DFT results

PBE0-D3(BJ)/SMD//B3LYP-D4 predicts that Si–O scission by HF(aq) + H<sub>3</sub>O⁺(aq) in the Si(OH)<sub>3</sub>-OGe(OH)<sub>3</sub> cluster representing the oxide of SiGe (extra explicit H2O: 3, etchant: 1 mol/L, preassociated, mechanism: associative) (remark: this method missed its lab check; the change with temperature is unreliable) has a log10 of the pseudo-first-order Eyring rate constant per bond in s⁻¹ at 80 °C and 1 mol/L preassociated etchant of 2.7.

r2SCAN-D4/SMD//B3LYP-D4 predicts that the aqueous oxidation of the Si-Si bond of SiH(OSiH3)2-SiH3 (a cluster model of silicon's native oxide) by H2O2 (3 more waters included explicitly, 1 mol dm⁻³ etchant, oxidation proceeds stepwise) (remark: this method missed its lab check; the change with temperature is unreliable) has a log₁₀(k<sub>TST</sub>/s⁻¹) per bond (80 °C, [etchant] = 1 M) of 2.9.